DFT results

HSE06 gives tetragonal Zn4S3Te in I-42m a formation energy from the elements of -0.8 eV per atom.
LDA predicts that trigonal NaLiReI6 in P312 (remark: not the ground state; doubtful: it includes the strain energy of another functional's geometry) has a formation energy from the elements of -0.8 eV per atom.
PET-OMat-S (machine-learned potential) predicts that monoclinic Ba2FeCu3Ga10 in Cm has a formation energy from the elements of -0.3 eV per atom.
SCAN+rVV10 gives tetragonal Hf4Zr8AgAu3 in I4/mmm (remark: doubtful: it includes the strain energy of another functional's geometry) a formation energy from the elements of -0.4 eV per atom.
PBEsol predicts that rhombohedral Au6Cu7 in R-3m has a formation energy from the elements of 0.0 eV per atom.
OFR2 gives orthorhombic WCr in Imma (remark: doubtful: it includes the strain energy of another functional's geometry) a formation energy from the elements of 0.1 eV per atom.
rVV10 gives a sheet of Mn3PtS8 in R-3m (1 layer) a formation energy from the elements of -0.5 eV per atom.
SevenNet-0 (machine-learned potential) gives monoclinic Rb2IrO2F4 in C2/m a formation energy from the elements of -1.9 eV per atom.
vdW-DF-cx gives tetragonal HfCu2 in I4/mmm (remark: doubtful: it includes the strain energy of another functional's geometry) a formation energy from the elements of -0.1 eV per atom.
r2SCAN predicts that monoclinic Sn5HgSe6 in C2/m has a formation energy from the elements of -0.4 eV per atom.
LDA predicts that Zr3TiNb2Sn2Pb in Amm2 (remark: doubtful: it includes the strain energy of another functional's geometry) has a formation energy from the elements of -0.3 eV per atom.
PBEsol gives rhombohedral IrCo in R3m (remark: not the ground state) a formation energy from the elements of 0.1 eV per atom.
PET-OMat-S (machine-learned potential) gives tetragonal TiRhPtZn in I-4m2 a formation energy from the elements of -0.8 eV per atom.
PBEsol predicts that rhombohedral Ir4Sb4Se3S in R3 has a formation energy from the elements of -0.5 eV per atom.
r2SCAN gives Ga3Al2N3P2 in R3m a formation energy from the elements of -0.5 eV per atom.
MS0 predicts that tetragonal Sc4BiTe2Se in I4/mmm (remark: doubtful: it includes the strain energy of another functional's geometry) has a formation energy from the elements of -1.1 eV per atom.
optPBE-vdW predicts that hexagonal Y2FeCo3 in P6_3/mmc (remark: doubtful: it includes the strain energy of another functional's geometry) has a formation energy from the elements of -0.2 eV per atom.
PET-OMat-S (machine-learned potential) gives tetragonal Fe7Si in I4/mmm a formation energy from the elements of -0.1 eV per atom.
SOGGA predicts that monoclinic Ta3V2C5 in C2/m (remark: doubtful: it includes the strain energy of another functional's geometry) has a formation energy from the elements of -0.6 eV per atom.
HSE06 predicts that monoclinic HfZr5Fe8In2 in C2/m has a formation energy from the elements of 0.3 eV per atom.
LDA predicts that Mg9Si5 in P63/m has a formation energy from the elements of -0.1 eV per atom.
PET-OMat-S (machine-learned potential) gives Ti3MnPd4 in P4/mmm a formation energy from the elements of -0.5 eV per atom.
PBEsol predicts that ZrTiMo2Ge2 in Pmn21 has a formation energy from the elements of -0.6 eV per atom.
PET-OMat-S (machine-learned potential) gives monoclinic BiSb3S6 in P2_1/m a formation energy from the elements of -0.3 eV per atom.
BEEF-vdW gives HfTi2GeO8 in Immm (remark: doubtful: it includes the strain energy of another functional's geometry) a formation energy from the elements of -2.8 eV per atom.
HSE06 gives monoclinic Zn2CdHg2Se2Te3 in Cm a formation energy from the elements of -0.5 eV per atom.
PBEsol gives monoclinic TaNbAs2 in Pc a formation energy from the elements of -0.7 eV per atom.
HSE06 gives monoclinic Y4Fe4InGa in C2/m a formation energy from the elements of 0.3 eV per atom.
HSE06 gives orthorhombic La4RuAu3 in Pmm2 a formation energy from the elements of -0.7 eV per atom.
GAM predicts that triclinic Ti4Ru2Ir in P-1 (remark: doubtful: it includes the strain energy of another functional's geometry) has a formation energy from the elements of -0.6 eV per atom.
PET-OMat-S (machine-learned potential) gives Zr4CuGa in P4/mcc a formation energy from the elements of -0.3 eV per atom.
LDA gives SrPdP in P-6m2 (remark: doubtful: it includes the strain energy of another functional's geometry) a formation energy from the elements of -1.1 eV per atom.